DFT results

r2SCAN meta-GGA gives hexagonal BaNi9P5 (10-10) in P6_3/mmc, hexagonal (outermost layer half a plane of Ba, subsurface 2 Ni) an E_surf of 1.64 J m-2. r2SCAN meta-GGA predicts that tetragonal ScIn(AsO4)2 (101) in I-4m2, tetragonal (outermost layer Sc, subsurface 2 O, from the bulk band edges) has an ionization energy of 7.06 eV. r2SCAN with HSE06 band edges gives Li substituting for Zn (Li_Zn) in tetragonal zinc thiogallate (ZnGa2S4) in P-42m, tetragonal (remark: further charges may be stable) an emission linewidth at 300 K for electron capture by the 0 charge state of 0.47 eV. HSE06 hybrid DFT predicts that tetragonal Mg3ZnO4 (111) in P4/mmm, tetragonal (outermost layer MgO, subsurface MgO and MgO, from the bulk band edges) has an ionization energy of 5.46 eV. r2SCAN meta-GGA predicts that orthorhombic BaCaV2O7 (001) in Pnma, orthorhombic (outermost layer O, subsurface O and O) has an occupied surface-state energy referenced to the valence band top of 0.40 eV and an isotropic surface stress f (tensile positive) of 0.4 N/m. r2SCAN meta-GGA gives trigonal Ta10Ga6C (10-10) in P-31m, trigonal (outermost layer 2 Ga, subsurface 2 Ta) an E_surf of 2.32 J m-2. HSE06 hybrid DFT predicts that tetragonal MgBeSi2P4 (101) in I-4, tetragonal (outermost layer Mg, subsurface P and Si, from the bulk band edges) has an ionization energy of 5.15 eV. HSE06 hybrid DFT gives Mo on In's site next to a vacancy of In in bixbyite In2O3 in Ia-3 a binding energy Eb (positive means attraction) for EF at midgap of 1.51 eV, a binding energy Eb (positive means attraction) for EF at the CBM of 2.58 eV and a binding energy Eb (positive means attraction) for neutral pair from neutral constituents of 4.13 eV. HSE06 hybrid DFT gives the (11-1) surface of monoclinic magnesium metavanadate (MgV2O6) in C2/c, monoclinic (outermost layer O, subsurface V, from the bulk band edges) an ionization energy of 9.70 eV. r2SCAN with HSE06 band edges gives a Se antisite on the Zn site (Se_Zn) in wurtzite zinc selenide (growth conditions giving the lowest defect formation energy) a formation energy with the Fermi level at midgap of 1.75 eV. r2SCAN meta-GGA predicts that the (100) surface of Mn3AlC in Pm-3m (ending in Mn2C over MnAl) has an E_vac − EF of 4.33 eV. r2SCAN meta-GGA gives alpha-calcium silicon nitride (001) (outermost layer N, subsurface CaSi, N, N, CaSi, N, N and CaSi) an occupied surface-state energy referenced to the valence band top of 0.22 eV, an unoccupied surface-state depth (Ec − Ess) of 0.60 eV and an isotropic surface stress f (tensile positive) of 0.9 N/m. r2SCAN with HSE06 band edges gives Dy on Sn's site in AlSnSbO6 in P-31c (in the growth that favours it most) (remark: further charges may be stable) a formation energy with the Fermi level at midgap of 1.39 eV. r2SCAN+rVV10 gives monoclinic Ti2AsTe6 in C2/m, monoclinic an energy cost of exfoliation per unit area (ΔE_exf) of 20.0 meV Å⁻², an energy per atom required to isolate a layer from the bulk of 86 meV/atom, an exfoliation energy for a more favorable stacking order of 22.5 meV Å⁻², a monolayer density of states at the Fermi level of 0.29 per eV per atom and a Φ_monolayer of 5.23 eV. r2SCAN with HSE06 band edges predicts that Co substituting for Cu (Co_Cu) in bytízite (Cu3SbSe3) (direct coordinates 0.21 0.25 0.05, Wyckoff symbol 4c) has a number of unpaired electrons in the 0 charge state of 2, a number of unpaired electrons in the -1 charge state of 1 and a number of unpaired electrons in the -2 charge state of 0.00. r2SCAN meta-GGA gives orthorhombic Ta3O7F (131) in Cmmm, orthorhombic (outermost layer half a plane of OF, subsurface 2 O) an E_surf of 0.92 J m-2.